r2SCAN + Boltzmann transport with electron-phonon scattering run on CrB-type SrGe [Cmcm, no. 63], unit cell chosen so that c < a < b (remark: this method missed its lab check on Hall coefficients for a constant mean free path; so anisotropic that a polycrystal's value can lie far from the mean) finished: ordinary low-field Hall coefficient R_H for B ∥ a at 295 K (negative for electrons) = -12.3 ×10⁻¹⁰ m³/C, 295 K ordinary Hall coeff. (low field, B along b, − for electrons, + for holes) = 11.5 ×10⁻¹⁰ m³/C, low-field ordinary Hall coefficient R_H at 295 K for B ∥ c = -15.3 ×10⁻¹⁰ m³/C, orientationally averaged weak-field ordinary Hall coefficient at 295 K = -5.37 ×10⁻¹⁰ m³/C, phonon-limited μ_H at 295 K (from directional averages) = 15 cm²/(V s)
HSE06-D3(BJ)//r2SCAN+rVV10 run on YF3(010) surface, reaction Y(acac)* + F* + Hacac(g) → Y(acac)2* + HF(g) at a top Y atom (originally bonded to 8 F), surface area of 1.66 nm² per cell (remark: not checked against measurements; a state may be metastable) finished: ΔE_rxn for the ligand-uptake step = 0.03 eV